transition-state theory on r2SCAN+rVV10 predicts that the reaction O-H* + RuCpEt(CO)2 → O-RuEt(CO)2* + CpH (RuCpEt(CO)2 = dicarbonyl(cyclopentadienyl)(ethyl)ruthenium) on methyl-terminated amorphous SiO2 with residual OH (2.8 Si-CH3 and 1.4 OH per nm²), a model of SiOCH (1.45 nm² surface unit cell, gas-phase pressure of 10 Pa) (remark: this method missed its lab check on sticking probabilities; one patch of a glass that a learned potential made; the slab may have a lower form) has an Arrhenius Ea of the reaction from the adsorbed state at 250 °C of 1.16 eV, a log10(A / s⁻¹) for the reaction from the adsorbed state at 250 °C of 12.8, a log10(k/s⁻¹) from the adsorbed state at 250 °C of 1.7, a log10 of the backward rate constant (s⁻¹) at 250 °C of 10.5 and a log10 of the probability of reaction per gas-surface collision at 250 °C of -12.3.
transition-state theory on rev-vdW-DF2//r2SCAN+rVV10 gives the reaction HfCl4 → HfCl3* + Cl* at a full inhibitor layer of bis(dimethylamino)dimethylsilane (bound by SiMe2(NMe2)2 → SiC6H17N2* + ½ H2; 1.9 per nm²), less one molecule per cell, on bare Ru(0001) (1.57 nm² cell, gas at 10 Pa) (remark: not checked against measurements; with estimated vibrations) an Arrhenius Ea of the reaction from the adsorbed state at 250 °C of 0.28 eV, a log10(k/s⁻¹) from the adsorbed state at 250 °C of 10.4, a log10 of the backward rate constant (s⁻¹) at 250 °C of 12.0 and a log₁₀ of the forward reaction rate per surface site (s⁻¹) at 250 °C, back reaction ignored of 4.1.